{"formula": "MnCu6Zn", "sg": "C2/m, monoclinic", "xc": "r2SCAN meta-GGA", "magnetic moment per atom [Bohr magnetons per atom]": 0.0}
{"formula": "Li2EuSiSe4", "sg": "I-42m, tetragonal", "xc": "r2SCAN meta-GGA", "magnetic moment per atom [Bohr magnetons per atom]": 0.0}
{"formula": "TiNbFe4", "sg": "F-43m", "xc": "r2SCAN meta-GGA", "magnetic moment per atom [Bohr magnetons per atom]": 1.2}
{"formula": "MnMo2O8", "sg": "P-1, triclinic", "xc": "r²SCAN+U+rVV10", "magnetic moment per atom [Bohr magnetons per atom]": 0.0}
{"formula": "CuInUSe3", "sg": "Cmcm, orthorhombic", "xc": "r²SCAN+rVV10", "magnetic moment per atom [Bohr magnetons per atom]": 0.0}
{"formula": "La3CoBi", "sg": "I4/mcm, tetragonal", "xc": "r²SCAN+rVV10", "magnetic moment per atom [Bohr magnetons per atom]": 0.0}
{"formula": "CoIrSi", "sg": "P4/nmm, tetragonal", "xc": "r2SCAN meta-GGA", "magnetic moment per atom [Bohr magnetons per atom]": 0.6}
{"formula": "Sr2Cu(AsO4)2", "sg": "C2/m, monoclinic", "xc": "r²SCAN+U", "magnetic moment per atom [Bohr magnetons per atom]": 0.0}
{"formula": "Fe2RhIr9", "sg": "P4/mmm, tetragonal", "xc": "r2SCAN meta-GGA", "magnetic moment per atom [Bohr magnetons per atom]": 0.0}
{"formula": "YCoP", "sg": "P6_3/mmc, hexagonal", "xc": "r2SCAN meta-GGA", "magnetic moment per atom [Bohr magnetons per atom]": 0.0}
{"formula": "FeSnF4", "sg": "C2/c, monoclinic", "xc": "r²SCAN+U", "magnetic moment per atom [Bohr magnetons per atom]": 0.0}
{"formula": "Sc8Fe2Pt", "sg": "C2/m, monoclinic", "xc": "r2SCAN meta-GGA", "magnetic moment per atom [Bohr magnetons per atom]": 0.0}
{"formula": "ScPaBr6", "sg": "C2/m, monoclinic", "xc": "r²SCAN+rVV10", "magnetic moment per atom [Bohr magnetons per atom]": 0.0}
{"formula": "Ti4TaIr", "sg": "C2/m", "xc": "r2SCAN meta-GGA", "magnetic moment per atom [Bohr magnetons per atom]": 0.0}
{"formula": "SrF3", "sg": "P2_1/m, monoclinic", "xc": "r2SCAN meta-GGA", "magnetic moment per atom [Bohr magnetons per atom]": 0.0}
{"formula": "La2NiRh4Sn3", "sg": "P-4m2, tetragonal", "xc": "r2SCAN meta-GGA", "magnetic moment per atom [Bohr magnetons per atom]": 0.1}
{"formula": "RbPbMnBr5", "sg": "C2/c", "xc": "r²SCAN+U+rVV10", "magnetic moment per atom [Bohr magnetons per atom]": 0.0}
{"formula": "Rb2EuF4", "sg": "I4/mmm", "xc": "r2SCAN meta-GGA", "magnetic moment per atom [Bohr magnetons per atom]": 1.0}
{"formula": "CoNiPt2", "sg": "P4/mmm", "xc": "r2SCAN meta-GGA", "magnetic moment per atom [Bohr magnetons per atom]": 0.9}
{"formula": "Sc6Co2Ga", "sg": "Immm", "xc": "r2SCAN meta-GGA", "magnetic moment per atom [Bohr magnetons per atom]": 0.0}
{"formula": "EuReH9", "sg": "P6_3/mmc, hexagonal", "xc": "r2SCAN meta-GGA", "magnetic moment per atom [Bohr magnetons per atom]": 0.6}
{"formula": "Sc2FeCo5B2", "sg": "P4/mbm, tetragonal", "xc": "r2SCAN meta-GGA", "magnetic moment per atom [Bohr magnetons per atom]": 0.5}
{"formula": "NaCo2(SeO4)2(OH)·H2O", "sg": "Cm, monoclinic", "xc": "r²SCAN+U", "magnetic moment per atom [Bohr magnetons per atom]": 0.0}
{"formula": "Ca4NpN4", "sg": "C2/m, monoclinic", "xc": "r2SCAN meta-GGA", "magnetic moment per atom [Bohr magnetons per atom]": 0.0}